r²SCAN gives amorphous Ni81P19 (at.%) (remark: a learned potential made the glass) a harmonic lattice specific heat CV at 100 K of 0.241 J/(g K), a harmonic lattice specific heat CV at 150 K of 0.329 J/(g K), a harmonic lattice specific heat CV at 200 K of 0.377 J/(g K), a harmonic lattice specific heat CV at 250 K of 0.405 J/(g K), a harmonic lattice specific heat CV at room temperature of 0.422 J/(g K) and a harmonic lattice specific heat CV at 400 K of 0.441 J/(g K).